r²SCAN gives Hf₂IrCu [Fm3̄m, No. 225] a reflectivity (450 nm) of 32 %, a reflectivity (550 nm) of 39 %, a reflectivity (633 nm) of 54 % and a reflectivity (650 nm) of 55 %.

r²SCAN gives Ni₄CuSi [C2/m, No. 12] a reflectivity (450 nm) of 51 %, a reflectivity (550 nm) of 56 %, a reflectivity (633 nm) of 63 % and a reflectivity (650 nm) of 64 %.

r²SCAN predicts that Pt3GaSi2 [P21/m] has a reflectivity (450 nm) of 48 %, a reflectivity (550 nm) of 50 %, a reflectivity (633 nm) of 52 % and a reflectivity (650 nm) of 53 %.

r²SCAN predicts that ScHfRuCu [P4mm] has a reflectivity (450 nm) of 44 %, a reflectivity (550 nm) of 47 %, a reflectivity (633 nm) of 50 % and a reflectivity (650 nm) of 51 %.

r²SCAN gives BaNiZn [Pnma, No. 62] a reflectivity (450 nm) of 47 %, a reflectivity (550 nm) of 50 %, a reflectivity (633 nm) of 54 % and a reflectivity (650 nm) of 54 %.

r²SCAN gives PdPt₃Zn₄ [I4/mmm, No. 139] a reflectivity (450 nm) of 51 %, a reflectivity (550 nm) of 57 %, a reflectivity (633 nm) of 60 % and a reflectivity (650 nm) of 61 %.

r²SCAN gives CaLaNi₆Pt₂B₂ [P6/mmm, No. 191] a reflectivity (450 nm) of 51 %, a reflectivity (550 nm) of 52 %, a reflectivity (633 nm) of 52 % and a reflectivity (650 nm) of 52 %.

r²SCAN predicts that Y2Cu3Ga [Imm2] has a reflectivity (450 nm) of 41 %, a reflectivity (550 nm) of 65 %, a reflectivity (633 nm) of 69 % and a reflectivity (650 nm) of 70 %.